Computed values

Q: What does PBEsol on HSE06 geometries give for the (F_O–Sr_La) defect complex in hexagonal lanthanum oxide (charge +1, spin 1/2, on the O site with 6 La at a mean 2.73 Å, about C1 symmetry, nucleus: La with 7 O at 2.29 to 2.82 Å, 2.82 Å from the atom with the most spin) (remark: a lower, rearranged state exists; the isotropic part lacks core polarization)?
A: The ¹³⁹La Fermi contact hyperfine coupling is -18.8 MHz and the ¹³⁹La dipolar hyperfine term A_dip (A∥ = A_iso + 2A_dip) is 7.13 MHz.